Computed values

A Ga atom (bonded to 4 O; 3.77 Å from the defect) at an O vacancy (charge 0; the missing O was bonded to 2 In, 1 Ga and 1 Zn; nearest metals Ga at 1.6 Å, Zn at 1.7 Å, In at 2.5 Å, In at 3.2 Å and Ga at 3.8 Å) in amorphous InGaZnO4 with a low mass density of 5.24 g cm⁻³ was studied in HSE06 on r2SCAN geometries (remark: such values missed their lab check; a learned potential made the glass), where its ⁷¹Ga QCC (C_Q) equals -5.9 MHz.